Computed values

| crystal | system | theory | remark | energy required to fully detach neutral SiF₃ without re-optimisation of either fragment [eV] |
|---|---|---|---|---|
| Si(100)-(2×1), with one H on each dimer atom, then modified (added HF: 2.5 per nm²) | recoil ejection of SiF3 from the surface, kick along the outward normal to the group SiF3 as a whole, which has 1 Si-Si bond to the surface and whose Si lies 0.93 Å below the highest atom, 1.18 nm² cell at 0 K | PBEsol on r²SCAN geometries | the same calculation in r2SCAN missed its lab check on differences between elements' cohesive energies | 2.94 |